First-principles data

crystal, system, functional, remark, result
COOH adsorbed on Ru(0001) with an O precoverage of 11.8 nm⁻², surface cell area 1.02 nm², rev-vdW-DF2, this method missed its lab check on clean surfaces, "reaction energy to form it from the gases H2O, CH4 and H2 1.82 eV; ΔE_ads relative to the clean surface (positive = weaker adsorption) 0.81 eV"
CH3NC(CH2)NCH3(ads) on CoSi2(111) with Si termination, -, rev-vdW-DF2, this method missed its lab check, "reaction energy to form it from the gases CH4, NH3 and H2 3.60 eV"
Cl on O's site in amorphous InGaZnO4 of low density (4.75 g/cm³), "at an O site originally bonded to Zn at 1.95 Å, Zn at 2.00 Å, Zn at 2.05 Å, In at 2.06 Å, Fermi level at the conduction band minimum, against ½Cl2 and ½O2", HSE06 (relaxed in HSE06), a learned potential made the glass; not checked against measurements; one site in one model; includes a lasting rearrangement of the glass, formation energy in charge state +1 1.46 eV; formation energy in charge state -1 1.67 eV
CH3C(O)2CHC(CH2)O on Mo(110), -, optB88-vdW//rev-vdW-DF2, the same calculation in rev-vdW-DF2 missed its lab check, "reaction energy to form it from the gases CH4, H2O and H2 1.77 eV"
CCO on Co(0001), -, RPBE//rev-vdW-DF2, the same calculation in rev-vdW-DF2 missed its lab check, "reaction energy to form it from the gases CH4, H2O and H2 3.65 eV"
Rh(CH3CH(CH2)CH3)F2 on Al/Rh-terminated RhAl(110), -, RPBE//rev-vdW-DF2, the same calculation in rev-vdW-DF2 missed its lab check, formation energy w.r.t. Rh(s) + CH4(g) + HF(g) + H2(g) 3.18 eV
SiH3 adsorbed on Rh(111) with an Cl precoverage of 4.0 nm⁻², surface cell area 1.01 nm², optB88-vdW//rev-vdW-DF2, the same calculation in rev-vdW-DF2 missed its lab check on clean surfaces; an adsorbed state may be short-lived, "E_f (vs. SiH4(g), H2(g)) -1.73 eV"
CH3C on Ir(111), -, RPBE//rev-vdW-DF2, the same calculation in rev-vdW-DF2 missed its lab check, "E_f (vs. CH4(g), H2(g)) 1.35 eV"
CH2CHC on Ni(111), -, rev-vdW-DF2, this method missed its lab check, "E_f (vs. CH4(g), H2(g)) 3.11 eV"
Nb(CH3)Cl adsorbed on Si-terminated NbSi2(10-12), -, RPBE//rev-vdW-DF2, the same calculation in rev-vdW-DF2 missed its lab check, formation energy w.r.t. Nb(s) + CH4(g) + HCl(g) + H2(g) -0.91 eV
CH2C(CH)CCH adsorbed on Ru/Si-terminated CsCl-type RuSi(110), -, r2SCAN+rVV10//rev-vdW-DF2, the same calculation in rev-vdW-DF2 missed its lab check, "E_f (vs. CH4(g), H2(g)) 7.10 eV"
surface-bound CCCC(CF)O on aluminum-terminated θ-CuAl2(001), -, r2SCAN+rVV10//rev-vdW-DF2, the same calculation in rev-vdW-DF2 missed its lab check; the surface itself rearranges, "formation energy ΔEf with respect to gaseous CH4, H2O, HF and H2 9.08 eV"
CH3C(CH2)(CH3)N(ads) on TaSi2(10-12) with Si termination, -, r2SCAN+rVV10//rev-vdW-DF2, the same calculation in rev-vdW-DF2 missed its lab check, "reaction energy to form it from the gases CH4, NH3 and H2 1.85 eV"
Cu(CF3C(O)CC(CF3)O)(vtms) adsorbed on Cu(111), "vtms: vinyltrimethylsilane, SiC5H12", rev-vdW-DF2, "this method missed its lab check; some starts fell apart, so it may be short-lived", "formation energy (against Cu(s), CH4(g), SiH4(g), H2O(g), HF(g) and H2(g)) 12.37 eV"
adsorbed CH2N on Si–Ti-terminated C54-TiSi2(131) (lattice constants ordered a < b < c), -, rev-vdW-DF2, this method missed its lab check, "reaction energy to form it from the gases CH4, NH3 and H2 0.16 eV"